First-principles data

InN in F-43m, C substituting for N, 1 in 16 | DFT-r2SCAN | lattice constant a: 5.013 Å | mean distance from the doped site to its 4 nearest neighbours: 2.173 Å | change in volume per atom: 0.498 %
YSc2N3 in Pmmm, neutral Sc-on-Y antisite, 24-atom cell | DFT-PBEsol | theoretical gap between filled and empty levels: 0.000 eV
GeSiAs2O (010) surface in Cc, 6.3 Å thick film | AM05 | electron affinity: 4.05 eV
TiC in R-3m, neutral point defect C_i, 32-atom supercell at +3% equibiaxial strain parallel to (111), C-rich growth conditions | DFT-r2SCAN | formation energy: 2.87 eV
Hf3ZrC4 in Pm-3m | SevenNet-0 (machine-learned potential) | formation energy: -0.97 eV per atom
WGeSi, slab model of the (001) surface, ~12 Å slab cut parallel to {110} of the tetragonal parent structure, with Ta occupying the outermost Ge sites | DFT-PBE | work function: 4.27 eV
Si3C in P-4m2, point defect P_Si (next to 4 Si), 16.7% P-doped, under +1.2% (001) epitaxial strain | DFT-PBEsol | density of states within about 0.4 eV of the Fermi level: 0.231 states/eV per atom
ordered AlAs0.5P0.5 in P-4m2 | r²SCAN+D3(BJ) | energy of mixing from AlAs and AlP in the F-43m structure: 6.648 meV/atom
InAs, neutral point defect Vac_In, indium-rich, 32 atoms/cell | DFT-PBE | formation energy: 3.40 eV
HfC in P6_3mc, point defect N_C (site 1 of 2), 25% N-doped | DFT-PBEsol | theoretical gap between filled and empty levels: 0.000 eV
B1 LuS (001) surface, 15.9 Å thick film | DFT-PBEsol | surface energy: 0.67 J/m²
CdI2-type MgI2, 2D form, 1 monolayer | PBE+D3(BJ) | hole mass (harmonic mean over directions): 0.578 m_e